Calculations on the (101) surface plane of MoSi2-type Hf2Cu (outermost layer Hf, subsurface Hf and, on the other side, outermost layer Cu, subsurface Hf) with r2SCAN yield a mean surface energy of 2.22 J/m² and a mean tensile surface stress averaged over directions of 1.8 N/m.

Calculations on the (100) surface of Bi2Ru2O7 (Fd-3m) (ending in Bi (out of Bi2Ru2) over 3 O (out of 5 O) and O and, on the other side, ending in 2 O (out of 5 O) over O, BiRu2 (out of Bi2Ru2) and O) with r2SCAN yield a mean surface energy of 1.22 J/m² and a mean tensile surface stress averaged over directions of 0.2 N/m.

Calculations on the (10-11) surface plane of Ca3ScAl8 (R3m) (outermost layer Ca, subsurface 3 Al, Ca, Al and Sc and, on the other side, outermost layer Al, subsurface Ca, 3 Al and Sc) with r2SCAN yield a mean surface energy of 1.04 J/m² and a mean tensile surface stress averaged over directions of 1.1 N/m.

Calculations on the (110) surface of Ba3SrF8 (I4/mmm) (ending in BaSrF4 over Ba2F4 and, on the other side, ending in Ba2F4 over BaSrF4) with r2SCAN yield a mean surface energy of 0.52 J/m², a filled surface states above valence top of 0.52 eV and a mean tensile surface stress averaged over directions of 0.3 N/m.

With r2SCAN+rVV10, we obtain for the (211) surface plane of La3Au3Bi4 (I-43d) (outermost layer Bi, subsurface La and, on the other side, outermost layer Au, subsurface Bi) a mean surface energy of 1.06 J/m² and a mean tensile surface stress averaged over directions of 1.0 N/m.

Calculations on the (0001) surface of SrPdCuAl (R3m) (ending in Cu over Al and, on the other side, ending in Sr over Pd) with r2SCAN yield a mean surface energy of 0.85 J/m² and a mean tensile surface stress averaged over directions of 0.4 N/m.

Calculations on the (10-10) surface plane of TmPtP (P-6m2) (outermost layer Tm, subsurface Pt and, on the other side, outermost layer P, subsurface Pt) with r2SCAN yield a mean surface energy of 1.68 J/m² and a mean tensile surface stress averaged over directions of 3.0 N/m.

With r2SCAN, we obtain for the (100) surface of Sc2RuAu (P4/mmm) (ending in RuAu over 2 Sc and, on the other side, ending in 2 Sc over RuAu) a mean surface energy of 1.97 J/m² and a mean tensile surface stress averaged over directions of 0.8 N/m.

Calculations on the (103) surface plane of Sr2Bi (I4/mmm) (outermost layer Sr, subsurface Sr and Bi and, on the other side, outermost layer Sr, subsurface Bi) with r2SCAN+rVV10 yield a mean surface energy of 0.69 J/m² and a mean tensile surface stress averaged over directions of 0.5 N/m.

Calculations on the (010) surface plane of Mo3Cr2MnB4 (Amm2) (outermost layer Mo, subsurface 2 Cr and, on the other side, outermost layer B, subsurface MoMnB2) with r2SCAN yield a mean surface energy of 3.37 J/m² and a mean tensile surface stress averaged over directions of 2.7 N/m.

With r2SCAN+rVV10, we obtain for the (11-3) surface of CdZnSe2 (Cm) (ending in CdZnSe2 over CdZnSe2) a mean surface energy of 0.50 J/m² and a mean tensile surface stress averaged over directions of 0.3 N/m.

Calculations on the (0001) surface plane of La3TiBi5 (P63/mcm) (outermost layer TiBi (out of TiBi2), subsurface La3Bi3 and, on the other side, outermost layer Bi (out of TiBi2), subsurface La3Bi3) with r2SCAN+rVV10 yield a mean surface energy of 0.97 J/m² and a mean tensile surface stress averaged over directions of 0.4 N/m.

Calculations on the (110) surface plane of Hg3SeS2 (Cc) (outermost layer S, subsurface Hg and Se and, on the other side, outermost layer Hg, subsurface S and Hg) with r2SCAN+rVV10 yield a mean surface energy of 0.42 J/m² and a mean tensile surface stress averaged over directions of 0.0 N/m.

With r2SCAN, we obtain for the (001) surface plane of MnPd6In (P4/mmm) (outermost layer PdIn, subsurface 2 Pd and, on the other side, outermost layer 2 Pd, subsurface MnPd) a mean surface energy of 1.40 J/m² and a mean tensile surface stress averaged over directions of 2.3 N/m.

With r2SCAN, we obtain for the (001) surface of CaP4 (P21/c) (ending in half a plane of P over Ca and, on the other side, ending in half a plane of P over P and P) a mean surface energy of 0.84 J/m² and a mean tensile surface stress averaged over directions of 0.3 N/m.

With r2SCAN, we obtain for the (011) surface of Ba3Ga3Si (Imm2) (ending in Ba over Ba, Ga and Si and, on the other side, ending in Ba over Ga and Ga) a mean surface energy of 0.74 J/m² and a mean tensile surface stress averaged over directions of 0.6 N/m.

Calculations on the (110) surface plane of A-site-ordered perovskite AgCu3V4O12 (outermost layer 2 O, subsurface O and, on the other side, outermost layer 2 O, subsurface Cu2V2O2) with r2SCAN yield a mean surface energy of 0.78 J/m² and a mean tensile surface stress averaged over directions of 0.3 N/m.

With r2SCAN, we obtain for the (001) surface of La5Gd3O12 (P1) (ending in La3GdO6 over LaO2 and La2O and, on the other side, ending in LaO2 over O and 2 La) a mean surface energy of 0.96 J/m², a filled surface states above valence top of 0.27 eV, an empty surface states below conduction bottom of 0.66 eV and a mean tensile surface stress averaged over directions of 0.4 N/m.

Calculations on the (101) surface plane of CrFeCoGe (Imm2) (outermost layer Cr, subsurface Co and, on the other side, outermost layer Fe, subsurface Ge) with r2SCAN yield a mean surface energy of 2.01 J/m² and a mean tensile surface stress averaged over directions of 1.3 N/m.

Calculations on the (0001) surface of Ca4GeSi (R-3m) (ending in Ca over Si and, on the other side, ending in Ca over Ge) with r2SCAN yield a mean surface energy of 0.55 J/m² and a mean tensile surface stress averaged over directions of 1.2 N/m.

Calculations on the (110) surface of tetragonal Fe2B (I4/mcm) (ending in Fe over 2 B and, on the other side, ending in 2 Fe over Fe) with r2SCAN yield a mean surface energy of 3.05 J/m² and a mean tensile surface stress averaged over directions of 2.1 N/m.

Calculations on the (101) surface plane of In3Se2 (Fdd2) (outermost layer Se, subsurface 2 In and, on the other side, outermost layer In, subsurface Se) with r2SCAN+rVV10 yield a mean surface energy of 0.41 J/m² and a mean tensile surface stress averaged over directions of 0.1 N/m.

Calculations on the (210) surface plane of La5Cu5O13 (P4/m) (outermost layer O, subsurface LaCuO2 and, on the other side, outermost layer CuO, subsurface O and La2CuO) with r2SCAN yield a mean surface energy of 1.08 J/m² and a mean tensile surface stress averaged over directions of 1.1 N/m.

With r2SCAN, we obtain for the (111) surface of BiPdSe (P213) (ending in 3 Se over 3 Bi and, on the other side, ending in Bi over Pd) a mean surface energy of 0.81 J/m² and a mean tensile surface stress averaged over directions of 1.1 N/m.